First-principles data

| Formula | Space group | Functional | DOS near E$_{F}$ (about ±0.4 eV) [states/eV per atom] |
|---|---|---|---|
| P3 Se2 Te1 Y6 | C2/m, #12 | vdW-DF3-opt1 | 0.342 |